MoCu2Na2O6 (space group C2) by HSE → total magnetic moment per atom 0.00 μB/atom
MoWS4 (space group P-6m2), +1% biaxial strain in the (0001) plane by GFN1-xTB (tight binding) (remark: doubtful: it relaxed to a cell whose proportions differ from the given one's by over 8%) → E_strain 2.252 meV per atom, average in-plane stress (tensile positive) 2.059 GPa
GeScSbTe4 (space group I-4m2) by MACE-MPA-0 (machine-learned potential) → V/N 31.1 Å³/atom
NbTaO5 (space group P1), P1 order with 67% unlike pairs by GGA-PBE → E_form -2.77 eV per atom
Ti8Si5Ge3 (space group P2/m), +1% uniaxial strain along [001] by PET-OMAD-S (machine-learned potential) (remark: doubtful) → V/N 14.7 Å³/atom
SrAl2ZrO6 (space group P4/mmm) by DFT-LDA → hole effective mass (harmonic mean over directions) 0.769 m_e
MoY2N2O2 (space group P-6m2) by RPBE → N(E) within ~0.2 eV of EF 0.219 states/eV per atom, maximum atom-resolved spin moment 0.460 μB
Si4Ge3Sn (space group Pm) by GGA-PBE → smallest first-neighbour distance of tin 2.582 Å, longest Sn bond length in the first coordination shell 2.643 Å
Ni6CoMn (space group P4/mmm) by MACE-MPA-0 (machine-learned potential) → incompressibility 194 GPa
Li4AgCuAs2 (space group R3m) by r²SCAN (remark: doubtful: it includes the strain energy of another functional's geometry) → E_form -0.52 eV per atom
Ge3Si2C (space group P3m1), -1% biaxial strain in the (11-20) plane by GFN1-xTB (tight binding) → N(E) within ~0.2 eV of EF 0.128 states/eV per atom, E_strain 1.222 meV per atom, average in-plane stress (tensile positive) -1.089 GPa
potassium sulfide (space group Fm-3m) by GGA-PBE → static k value 6.4
NiCdO2 (space group P3m1), on the lattice of CdZnO2 by GGA-PBE → calculated electronic band gap 0.00 eV
MnCdSe2 (space group C2/m) by LAK → total magnetic moment per atom 0.00 μB/atom
In (space group Im-3m) by GGA-PBE → N(E) within ~0.2 eV of EF 0.454 states/eV per atom, mean carrier speed at the Fermi energy 15.39 10⁵ m/s, second-order elastic constant C11 33.41 GPa, second-order elastic constant C12 34.11 GPa, second-order elastic constant C44 9.09 GPa
Ag5V4 (space group I4/mmm), on the lattice of V4Zn5 by LDA (VWN) → N(E) within ~0.2 eV of EF 0.731 states/eV per atom